a Ge dangling bond (backed by two Si and one Ge) with added Cl near the interface of SiO2 on relaxed Si0.25Ge0.75(001), 1.4 Å into the Si0.25Ge0.75 from interface 1; HISS (remark: one site in one model; the site was built around H, so may be tight; a lower structure may be missing; not checked against measurements); passivation reaction energy (negative if exothermic) exchanging atoms with Cl2 molecules (Fermi level at mid-gap of Si0.25Ge0.75) -1.76 eV; passivation reaction energy (negative if exothermic) from HCl, releasing 1/2 H2 (Fermi level at mid-gap of Si0.25Ge0.75) -0.74 eV